Computed values

[HSE06+D3] PH4Br in P4/nmm, sheet, 2 layers: CBM effective mass = 0.77 m_e
[PET-OMat-S (machine-learned potential)] GaSnBi in I4mm, no. 107: elastic stiffness constant C44 = 1.84 GPa, ν_VRH = 0.459, longitudinal sound velocity v_l (polycrystalline) = 2.488 km/s, v_t (polycrystal) = 0.682 km/s, θ_D from elastic constants = 77.57 K
[rev-vdW-DF2] Sb4Te3 in C2/m, As substituting for Sb (site 4 of 4), 1 in 24: calculated energy gap between occupied and unoccupied states = 0.000 eV
[HSE06 hybrid DFT] Nb₈RhCo₂Sb₄ in I4̄2m, no. 121, V_Sb[0] defect, 30-atom cell, from the pure elements (remark: doubtful: it includes the strain energy of another functional's geometry): formation enthalpy = 2.64 eV
[HSE06 hybrid DFT] clausthalite (PbSe), Mg_Pb defect, 1 in 16: calculated largest spacing between adjacent energy levels near the Fermi level = 0.761 eV, calculated energy gap between occupied and unoccupied states = 0.761 eV [expt.: undoped PbSe (NaCl type, Fm-3m): band gap 0.26 eV (at L)]
[r2SCAN+SOC] HfZr2TiN4 in P4mm, (110) surface, 11.2 Å film (remark: doubtful: it includes the strain energy of another functional's geometry): E_surf = 1.51 J/m^2
[r2SCAN meta-GGA] TaNbW₄Mo₂ in P4̄m2, no. 115: DOS near E_F (about ±0.4 eV) = 0.417 states/eV per atom
[HSE06 hybrid DFT] Pt₂B in P6₃/mmc, no. 194, Au_Pt defect, 1 in 16: substitution energy E_sub = 0.76 eV
[rVV10] PdZrSb₂, (100) slab, about 8 Å thick (on the ordered crystal's own axes), with Bi for the outermost Sb (remark: doubtful): DOS near E_F (about ±0.2 eV) = 0.693 states/eV per atom
[PET-MAD-S 1.6 (machine-learned potential)] HgZnSe2 in Cm, (010) surface, 10.3 Å film: E_surf = 0.30 J/m^2
[WC] SrGeS₃ in Pm3̄m, no. 221: atomic volume = 21.5 Å³ per atom
[SOGGA] Mg₃Zr in P4/mmm, no. 123: DOS near E_F (about ±0.4 eV) = 0.605 states/eV per atom
[GGA-PBEsol] CdSiN₂ in Pna2₁, no. 33: atomic volume = 11.8 Å³ per atom
[GGA-PBEsol] Mg8Au3Sn2 in Cmmm, (010) surface, 20.5 Å film: DOS near E_F (about ±0.2 eV) = 0.439 states/eV per atom
[MACE-MPA-0 (machine-learned potential)] La2AsTe in P4/mmm, (110) surface, 6.3 Å film: E_surf = 0.46 J/m^2
[MACE-MPA-0 (machine-learned potential)] double perovskite Ba₂YNbO₆, (1 1 0) surface, 11.9 Å film: E_surf = 1.21 J/m^2
[DFT-LDA] Cs2NH5 in Cm, (010) surface, 10.9 Å film: ionization potential (IP) = 3.36 eV
[r2SCAN meta-GGA] LaFeO₃ in Imma, no. 74, Fe_La[0] defect, 40-atom cell: average nearest-neighbor outward relaxation at the defect site = -0.065 Å, largest host-atom relaxation distance = 0.603 Å
[r2SCAN meta-GGA] Ba₂YAg₃Bi₄ in P4̄m2, no. 115: cell parameter a = 5.027 Å, lattice parameter c = 12.38 Å
[PBEsol+DMFT] Pt5Ni3 in P4/mmm, Zn substituting for Ni (site 1 of 2), 8.33% Zn: largest screened d-shell local moment in the paramagnetic phase = 0.340 μ_B, max. d-shell μ_inst = 1.044 μ_B
[rMS-RPBEl] Hg₃S₂Se in P3m1, no. 156, (112̄0) surface, 8.4 Å film (remark: doubtful: it includes the strain energy of another functional's geometry): E_surf = 0.01 J/m^2
[HSE06 hybrid DFT] PtCuAl₄ in C2/m, no. 12 (remark: doubtful: it includes the strain energy of another functional's geometry): formation energy from the elements = -0.59 eV per atom
[GGA-PBEsol] RuCoAl in Cmcm, no. 63: atomic volume = 12.6 Å³ per atom
[r2SCAN meta-GGA] In₈Bi₄Se₃S in C222, no. 21: average distance from S to its 6 nearest neighbors = 2.924 Å
[r2SCAN meta-GGA] KCdAs in P4/nmm, no. 129: atomic volume = 27.6 Å³ per atom
[HSE06 hybrid DFT] rock salt PbTe, Ni_Pb defect, 1 in 16: substitution energy E_sub = 1.06 eV
[DFT-LDA] SbN₂F₅ in Immm, no. 71, C_N defect, 1 in 8: net spin magnetisation per cell = 1 μ_B, maximum spin magnetic moment on a single atom = 0.743 μ_B
[r2SCAN meta-GGA] Ge₃SeTe₂ in P3m1, no. 156, (112̄0) surface, 8.2 Å film: ionization potential (IP) = 5.01 eV
[HSEsol] V₈Ir in I4/mmm, no. 139: calculated energy band gap = 0.00 eV
[HSE06 hybrid DFT] Mg3ScNi4 in P4/mmm, (110) surface, 8.7 Å film: calculated energy band gap = 0.00 eV
[r2SCAN meta-GGA] CaNb₂Ru₃ in P4/mmm, no. 123: DOS near E_F (about ±0.4 eV) = 0.574 states/eV per atom
[DFT-LDA] SnPt3S2Se6 in Pm (remark: doubtful: it includes the strain energy of another functional's geometry): formation energy from the elements = -0.41 eV per atom